compound  symmetry  system  theory  remark  result
TaGeAs  C2/m  -  r²SCAN  -  average volume per atom 18.3 Å3/atom
Pd7BaClF15  Pm  -  r2SCAN0  -  average volume per atom 15.0 Å3/atom
V2Ba2O5  P4/mmm  -  r²SCAN  -  D_calc 6.04 g/cm³; formation energy with respect to competing phases 90 meV atom⁻¹; atomisation energy per atom 5.84 eV/atom; Fermi-level density of states 0.45 per eV per atom
Au2Ba3Se2  I213  -  r²SCAN  -  average volume per atom 32.9 Å3/atom
Sr2NF  R-3m  (10-14) surface  band alignment in G0W0 (on r2SCAN's bands)  about 0.6 eV more on a face of like energy  IP (G0W0) 3.54 eV; electron affinity χ of the lowest-energy surface from G_0W_0 0.58 eV
Pd3La5  I4/mcm  -  r²SCAN  -  formation energy per atom -0.57 eV/atom
SnRh2Te  Pmn21  (001) surface  RPBE  -  DFT-RPBE adsorption energy E_ads of H -0.16 eV
SnPtY  F-43m  -  PBEsol  -  shear modulus 33 GPa; Young's modulus of elasticity 89 GPa